Calculations on the vacancy-P pair (Va<sub>N</sub>–P<sub>N</sub>) in GaN (minimum-energy configuration at every charge state) with HSE06 hybrid DFT (remark: its two charges lie on unlike sites or axes; not checked against measurements) yield an ε(+1/0) − E<sub>VBM</sub> at ΔV/V = -1.5% (hydrostatic) of 2.743 eV, an ε(+1/0) − E<sub>VBM</sub> at ΔV/V = +1.5% (hydrostatic) of 2.790 eV, a CTL (+1/0) referenced to the valence band edge, -2% in-plane biaxial strain on (001) of 2.664 eV, a CTL (+1/0) referenced to the valence band edge, +2% in-plane biaxial strain on (001) of 2.686 eV, a Fermi level above E<sub>V</sub> at which the stable charge state changes between +1 and 0, for the lowest-energy defect orientation at -1% strain under uniaxial stress along [100] of 2.695 eV and a Fermi level above E<sub>V</sub> at which the stable charge state changes between +1 and 0, for the lowest-energy defect orientation at +1% strain under uniaxial stress along [100] of 2.746 eV.

Calculations on interstitial N in α-Al2O3 [R-3c] (in its lowest form at each charge) with HSE06 hybrid DFT (remark: the same atoms are lower as another defect; a doubtful state; not checked against measurements) yield an ε(-1/-3) − E<sub>VBM</sub> at ΔV/V = -1.5% (hydrostatic) of 5.990 eV, an ε(-1/-3) − E<sub>VBM</sub> at ΔV/V = +1.5% (hydrostatic) of 5.783 eV, a CTL (-1/-3) referenced to the valence band edge, -2% in-plane biaxial strain on (001) of 6.092 eV, a CTL (-1/-3) referenced to the valence band edge, +2% in-plane biaxial strain on (001) of 5.474 eV, a Fermi level above E<sub>V</sub> at which the stable charge state changes between -1 and -3, for the lowest-energy defect orientation at -1% strain under uniaxial stress along [100] of 5.925 eV and a Fermi level above E<sub>V</sub> at which the stable charge state changes between -1 and -3, for the lowest-energy defect orientation at +1% strain under uniaxial stress along [100] of 5.825 eV.

Calculations on the vacancy-O pair (Va<sub>C</sub>–O<sub>C</sub>) in 4H-SiC [P6<sub>3</sub>mc, #186] (minimum-energy configuration at every charge state) with HSE06 hybrid DFT (remark: not checked against measurements) yield an ε(+2/+1) − E<sub>VBM</sub> at ΔV/V = -1.5% (hydrostatic) of 1.326 eV, an ε(+2/+1) − E<sub>VBM</sub> at ΔV/V = +1.5% (hydrostatic) of 1.357 eV, a CTL (+2/+1) referenced to the valence band edge, -2% in-plane biaxial strain on (001) of 1.294 eV, a CTL (+2/+1) referenced to the valence band edge, +2% in-plane biaxial strain on (001) of 1.259 eV, a Fermi level above E<sub>V</sub> at which the stable charge state changes between +2 and +1, for the lowest-energy defect orientation at -1% strain under uniaxial stress along [100] of 1.233 eV and a Fermi level above E<sub>V</sub> at which the stable charge state changes between +2 and +1, for the lowest-energy defect orientation at +1% strain under uniaxial stress along [100] of 1.231 eV.

With HSE06 hybrid DFT, we obtain for vanadium (V, which isn't a vacancy) on Si's site in α-quartz SiO2 [P3221] (in its lowest form at each charge) (remark: the supercell may bias an open shell's anisotropy; not checked against measurements) an ε(+1/0) − E<sub>VBM</sub> at ΔV/V = -1.5% (hydrostatic) of 2.866 eV, an ε(+1/0) − E<sub>VBM</sub> at ΔV/V = +1.5% (hydrostatic) of 2.827 eV, a CTL (+1/0) referenced to the valence band edge, -2% in-plane biaxial strain on (001) of 2.925 eV, a CTL (+1/0) referenced to the valence band edge, +2% in-plane biaxial strain on (001) of 2.753 eV, a Fermi level above E<sub>V</sub> at which the stable charge state changes between +1 and 0, for the lowest-energy defect orientation at -1% strain under uniaxial stress along [100] of 2.853 eV and a Fermi level above E<sub>V</sub> at which the stable charge state changes between +1 and 0, for the lowest-energy defect orientation at +1% strain under uniaxial stress along [100] of 2.808 eV.

With HSE06 hybrid DFT, we obtain for a Br atom occupying an O lattice site (Br<sub>O</sub>) in bixbyite In<sub>2</sub>O<sub>3</sub> (minimum-energy configuration at every charge state) (remark: the supercell may bias an open shell's anisotropy; not checked against measurements) an ε(+2/+1) − E<sub>VBM</sub> at ΔV/V = -1.5% (hydrostatic) of 0.348 eV, an ε(+2/+1) − E<sub>VBM</sub> at ΔV/V = +1.5% (hydrostatic) of 0.393 eV, an ε(+2/+1) − E<sub>VBM</sub> at -2% (001) biaxial strain, lowest-energy orientation of 0.408 eV, an ε(+2/+1) − E<sub>VBM</sub> at +2% (001) biaxial strain, lowest-energy orientation of 0.409 eV, a Fermi level above E<sub>V</sub> at which the stable charge state changes between +2 and +1, for the lowest-energy defect orientation at -1% strain under uniaxial stress along [110] of 0.333 eV and a Fermi level above E<sub>V</sub> at which the stable charge state changes between +2 and +1, for the lowest-energy defect orientation at +1% strain under uniaxial stress along [110] of 0.354 eV.

Calculations on C on O's site next to interstitial Li in monoclinic HfO2 [P21/c] (in its lowest form at each charge) with HSE06 hybrid DFT (remark: the supercell may bias an open shell's anisotropy; not checked against measurements) yield an ε(0/-1) − E<sub>VBM</sub> at ΔV/V = -1.5% (hydrostatic) of 2.875 eV, an ε(0/-1) − E<sub>VBM</sub> at ΔV/V = +1.5% (hydrostatic) of 2.800 eV, a CTL (0/-1) referenced to the valence band edge, -2% in-plane biaxial strain on (001) of 2.976 eV, a CTL (0/-1) referenced to the valence band edge, +2% in-plane biaxial strain on (001) of 2.820 eV, a thermodynamic transition level ε(0/-1) relative to the valence band maximum, uniaxial stress along [100] giving -1% strain of 2.888 eV and a thermodynamic transition level ε(0/-1) relative to the valence band maximum, uniaxial stress along [100] giving +1% strain of 2.769 eV.

Calculations on the H-Ge pair (H<sub>i</sub>–Ge<sub>Si</sub>) in beta-Si<sub>3</sub>N<sub>4</sub> (minimum-energy configuration at every charge state) with HSE06 hybrid DFT (remark: not checked against measurements) yield an ε(+1/-1) − E<sub>VBM</sub> at ΔV/V = -1.5% (hydrostatic) of 3.013 eV, an ε(+1/-1) − E<sub>VBM</sub> at ΔV/V = +1.5% (hydrostatic) of 3.017 eV, a CTL (+1/-1) referenced to the valence band edge, -2% in-plane biaxial strain on (001) of 3.066 eV, a CTL (+1/-1) referenced to the valence band edge, +2% in-plane biaxial strain on (001) of 2.927 eV, a Fermi level above E<sub>V</sub> at which the stable charge state changes between +1 and -1, for the lowest-energy defect orientation at -1% strain under uniaxial stress along [100] of 2.993 eV and a Fermi level above E<sub>V</sub> at which the stable charge state changes between +1 and -1, for the lowest-energy defect orientation at +1% strain under uniaxial stress along [100] of 2.971 eV.

With HSE06 hybrid DFT, we obtain for a Mo atom occupying an Al lattice site (Mo<sub>Al</sub>) in AlN (minimum-energy configuration at every charge state) (remark: the spin is unsure; not checked against measurements) an ε(+1/0) − E<sub>VBM</sub> at ΔV/V = -1.5% (hydrostatic) of 3.741 eV, an ε(+1/0) − E<sub>VBM</sub> at ΔV/V = +1.5% (hydrostatic) of 3.732 eV, a CTL (+1/0) referenced to the valence band edge, -2% in-plane biaxial strain on (001) of 3.972 eV, a CTL (+1/0) referenced to the valence band edge, +2% in-plane biaxial strain on (001) of 3.522 eV, a Fermi level above E<sub>V</sub> at which the stable charge state changes between +1 and 0, for the lowest-energy defect orientation at -1% strain under uniaxial stress along [100] of 3.764 eV and a Fermi level above E<sub>V</sub> at which the stable charge state changes between +1 and 0, for the lowest-energy defect orientation at +1% strain under uniaxial stress along [100] of 3.680 eV.

Calculations on a Mn atom occupying a Si lattice site (Mn<sub>Si</sub>) in zinc blende SiGe (ordered alloy, lowest-energy configuration for each charge state) with HSE06 hybrid DFT (remark: not checked against measurements) yield an ε(-1/-2) − E<sub>VBM</sub> at ΔV/V = -1.5% (hydrostatic) of 0.690 eV, an ε(-1/-2) − E<sub>VBM</sub> at ΔV/V = +1.5% (hydrostatic) of 0.667 eV, an ε(-1/-2) − E<sub>VBM</sub> at -2% (001) biaxial strain, lowest-energy orientation of 0.693 eV, an ε(-1/-2) − E<sub>VBM</sub> at +2% (001) biaxial strain, lowest-energy orientation of 0.617 eV and a Fermi level above E<sub>V</sub> at which the stable charge state changes between -1 and -2, for the lowest-energy defect orientation at +1% strain under uniaxial stress along [110] of 0.664 eV.

Calculations on a Cl substitutional (Cl<sub>Si</sub>) in Si (minimum-energy configuration at every charge state) with HSE06 hybrid DFT (remark: the spin is unsure) yield an ε(+2/+1) − E<sub>VBM</sub> at ΔV/V = -1.5% (hydrostatic) of 0.162 eV, an ε(+2/+1) − E<sub>VBM</sub> at ΔV/V = +1.5% (hydrostatic) of 0.167 eV, a Fermi level above E<sub>V</sub> at which the stable charge state changes between +2 and +1, for the lowest-energy defect orientation at -1% strain under uniaxial stress along [110] of 0.069 eV and a Fermi level above E<sub>V</sub> at which the stable charge state changes between +2 and +1, for the lowest-energy defect orientation at +1% strain under uniaxial stress along [110] of 0.120 eV.

With HSE06 hybrid DFT, we obtain for a N atom occupying an O lattice site (N<sub>O</sub>) in MgO (minimum-energy configuration at every charge state) (remark: the supercell may bias an open shell's anisotropy; not checked against measurements) an ε(0/-1) − E<sub>VBM</sub> at ΔV/V = -1.5% (hydrostatic) of 2.465 eV, an ε(0/-1) − E<sub>VBM</sub> at ΔV/V = +1.5% (hydrostatic) of 2.405 eV, an ε(0/-1) − E<sub>VBM</sub> at -2% (001) biaxial strain, lowest-energy orientation of 2.427 eV, an ε(0/-1) − E<sub>VBM</sub> at +2% (001) biaxial strain, lowest-energy orientation of 2.345 eV, a Fermi level above E<sub>V</sub> at which the stable charge state changes between 0 and -1, for the lowest-energy defect orientation at -1% strain under uniaxial stress along [110] of 2.441 eV and a Fermi level above E<sub>V</sub> at which the stable charge state changes between 0 and -1, for the lowest-energy defect orientation at +1% strain under uniaxial stress along [110] of 2.403 eV.

With HSE06 hybrid DFT, we obtain for the N-B pair (N<sub>C</sub>–B<sub>C</sub>) in diamond (C) (minimum-energy configuration at every charge state) an ε(0/-1) − E<sub>VBM</sub> at ΔV/V = -1.5% (hydrostatic) of 4.964 eV, an ε(0/-1) − E<sub>VBM</sub> at ΔV/V = +1.5% (hydrostatic) of 4.783 eV, an ε(0/-1) − E<sub>VBM</sub> at -2% (001) biaxial strain, lowest-energy orientation of 4.876 eV, an ε(0/-1) − E<sub>VBM</sub> at +2% (001) biaxial strain, lowest-energy orientation of 4.369 eV, a Fermi level above E<sub>V</sub> at which the stable charge state changes between 0 and -1, for the lowest-energy defect orientation at -1% strain under uniaxial stress along [110] of 4.798 eV and a Fermi level above E<sub>V</sub> at which the stable charge state changes between 0 and -1, for the lowest-energy defect orientation at +1% strain under uniaxial stress along [110] of 4.670 eV.

Calculations on a Sn atom occupying an As lattice site (Sn<sub>As</sub>) in GaAs (minimum-energy configuration at every charge state) with HSE06 hybrid DFT yield an ε(0/-1) − E<sub>VBM</sub> at ΔV/V = -1.5% (hydrostatic) of 0.209 eV, an ε(0/-1) − E<sub>VBM</sub> at ΔV/V = +1.5% (hydrostatic) of 0.209 eV, an ε(0/-1) − E<sub>VBM</sub> at -2% (001) biaxial strain, lowest-energy orientation of 0.191 eV, an ε(0/-1) − E<sub>VBM</sub> at +2% (001) biaxial strain, lowest-energy orientation of 0.126 eV, a Fermi level above E<sub>V</sub> at which the stable charge state changes between 0 and -1, for the lowest-energy defect orientation at -1% strain under uniaxial stress along [110] of 0.190 eV and a Fermi level above E<sub>V</sub> at which the stable charge state changes between 0 and -1, for the lowest-energy defect orientation at +1% strain under uniaxial stress along [110] of 0.194 eV.

Calculations on a fluorine–calcium divacancy (Va<sub>F</sub>–Va<sub>Ca</sub>) in α-CaF<sub>2</sub> (minimum-energy configuration at every charge state) with HSE06 hybrid DFT (remark: the supercell may bias an open shell's anisotropy; not checked against measurements) yield an ε(-1/-2) − E<sub>VBM</sub> at ΔV/V = -1.5% (hydrostatic) of 8.968 eV, an ε(-1/-2) − E<sub>VBM</sub> at ΔV/V = +1.5% (hydrostatic) of 8.840 eV, an ε(-1/-2) − E<sub>VBM</sub> at -2% (001) biaxial strain, lowest-energy orientation of 8.975 eV, an ε(-1/-2) − E<sub>VBM</sub> at +2% (001) biaxial strain, lowest-energy orientation of 8.669 eV, a Fermi level above E<sub>V</sub> at which the stable charge state changes between -1 and -2, for the lowest-energy defect orientation at -1% strain under uniaxial stress along [110] of 8.917 eV and a Fermi level above E<sub>V</sub> at which the stable charge state changes between -1 and -2, for the lowest-energy defect orientation at +1% strain under uniaxial stress along [110] of 8.877 eV.

With HSE06 hybrid DFT, we obtain for a Co atom occupying a Zr lattice site (Co<sub>Zr</sub>) in monoclinic ZrO<sub>2</sub> [P2<sub>1</sub>/c, #14] (minimum-energy configuration at every charge state) (remark: the supercell may bias an open shell's anisotropy; not checked against measurements) an ε(0/-1) − E<sub>VBM</sub> at ΔV/V = -1.5% (hydrostatic) of 0.877 eV, an ε(0/-1) − E<sub>VBM</sub> at ΔV/V = +1.5% (hydrostatic) of 0.910 eV, a CTL (0/-1) referenced to the valence band edge, -2% in-plane biaxial strain on (001) of 0.974 eV, a CTL (0/-1) referenced to the valence band edge, +2% in-plane biaxial strain on (001) of 0.830 eV, a thermodynamic transition level ε(0/-1) relative to the valence band maximum, uniaxial stress along [100] giving -1% strain of 0.902 eV and a thermodynamic transition level ε(0/-1) relative to the valence band maximum, uniaxial stress along [100] giving +1% strain of 0.878 eV.

Calculations on a vacancy of O next to a vacancy of Zn in InGaZnO4 [P2/m] (with its cations ordered, in its lowest form at each charge) with HSE06 hybrid DFT (remark: the supercell may bias an open shell's anisotropy; a charge isn't stable at this strain; not checked against measurements) yield an ε(+2/+1) − E<sub>VBM</sub> at ΔV/V = -1.5% (hydrostatic) of 0.874 eV, an ε(+2/+1) − E<sub>VBM</sub> at ΔV/V = +1.5% (hydrostatic) of 0.941 eV, a CTL (+2/+1) referenced to the valence band edge, -2% in-plane biaxial strain on (001) of 1.046 eV, a CTL (+2/+1) referenced to the valence band edge, +2% in-plane biaxial strain on (001) of 0.827 eV, a thermodynamic transition level ε(+2/+1) relative to the valence band maximum, uniaxial stress along [100] giving -1% strain of 0.898 eV and a thermodynamic transition level ε(+2/+1) relative to the valence band maximum, uniaxial stress along [100] giving +1% strain of 0.917 eV.